Computed values

formula  symmetry  case  measured  theory  remark  heat of formation [eV per atom]
ZrSiC2  P3m1  -  -  SevenNet-0 (machine-learned potential)  -  -0.1
NbC  P-6m2  -  NbC (cubic, Fm-3m): formation enthalpy -138.1 kJ/mol, or -0.7157 eV/atom (298 K)  TPSS  doubtful: it includes the strain energy of another functional's geometry  -0.3
Mo3W4N7  P-6m2  P-6m2 ordering, 14% unlike pairs  -  PET-OMat-S (machine-learned potential)  -  -0.3
ordered NaTa0.5Nb0.5O3  R-3  -  -  PBE  doubtful: it includes the strain energy of another functional's geometry  -2.6
ordered Sc0.5Ga0.5N  R-3m  -  -  PBEsol  -  -1.1
SnGe3  P-4m2  -  -  WC  -  0.0
Ni3Hg3B4O12  R3  -  -  PBE+U  -  -1.7
MoReO6  P2/m  -  -  PBE  -  -1.8
potassium orthostannate  P-1  -  -  revPBE  doubtful: it includes the strain energy of another functional's geometry  -1.4
HfNbC2  P-6m2  -  -  PBEsol  -  -0.2
Ni2CdSi  P63/mmc  -  -  SevenNet-l3i5 (machine-learned potential)  -  -0.3
Fe3SnGe2  P-6m2  in the ferromagnetic phase  -  LDA  doubtful: it includes the strain energy of another functional's geometry  0.0
InSc2YN4  I4/mmm  -  -  PET-MAD-S 1.6 (machine-learned potential)  -  -1.5
YInGaAs3  C2/m  -  -  PBEsol  -  -0.4
Ge3Si3N8  P-6  -  -  MACE-MPA-0+D3(BJ) (machine-learned potential)  -  -0.7
Ge11C  Cm  -  -  PBEsol  doubtful: it includes the strain energy of another functional's geometry  0.2